Simulation summary

When PdMn₇ in Fm3̄m, #225 (under biaxial strain of -2% in the (001) plane) is calculated with MVS (remark: doubtful: the cells may be in different spin or electronic states, so their differences needn't come from the stated change), the total magnetic moment per atom is 2.00 Bohr magnetons per atom.
When Zn₂Cd₄SeTe₅ in P3m1, #156 (under biaxial strain of -3% in the (0001) plane) is calculated with PBEsol (remark: without LO-TO splitting), the highest phonon wavenumber at q = 0 (without LO–TO splitting) is 221 cm-1.
We ran MACE-MPA-0 (machine-learned potential) on NiSiO3 in R-3 (-2.25% uniaxial strain along [0001], other dimensions held) and found that its strain energy is 5.447 meV/atom and its uniaxial normal stress (compression negative) is -8.745 GPa.
When Ti₃Nb₃Ir₂ in R32, #155 is calculated with OFR2, the DOS within ~0.2 eV of E_F is 0.756 states/eV per atom.
We ran PET-OMat-S (machine-learned potential) on ZrTe in P-6m2 (+1.6% biaxial strain in the (10-10) plane) and found that its strain energy is 7.615 meV/atom and its average of the two in-plane principal stresses (tension taken as positive) is 3.135 GPa.
When FrPdH in Cmcm, #63 is calculated with BEEF-vdW, the Hill shear modulus is 5.17 GPa, the Young's modulus (Voigt–Reuss–Hill average) is 13.84 GPa, the Poisson's ratio (Hill) is 0.339, the longitudinal wave speed c_L in a polycrystal is 1.867 km s⁻¹ and the speed of sound (shear waves, polycrystal) is 0.920 km s⁻¹.
We ran Stillinger-Weber (force field) on CdHg₅Te₆ in P3m1, #156 (uniaxial strain ∥ [0001]: +1.6%) and found that its strain energy is 1.300 meV/atom and its uniaxial normal stress (compression negative) is 0.779 GPa.
When AuBiIn in F4̄3m, #216 is calculated with PBEsol, the computed bandgap is 0.00 eV.
We ran HISS on ordered CdS₀.₂Te₀.₈ in I4̄, #82 and found that its cell volume per atom is 32.6 A^3/atom.
We ran PBEsol on SrGa₂P₂ in R3̄m, #166 (remark: without LO-TO splitting) and found that its highest phonon wavenumber at q = 0 (without LO–TO splitting) is 306 cm-1.
We ran optPBE-vdW on KCdSbCl6 in P312 (-3% biaxial strain in the (0001) plane) and found that its wavenumber of the lowest-lying optical phonon at the Brillouin zone centre (negative if imaginary) is 30.81 cm-1.
When Cs₂TlVSe₄ in I4̄2m, #121 (at a pressure of 0.5 GPa) is calculated with PBEsol+U, the computed bandgap is 1.84 eV.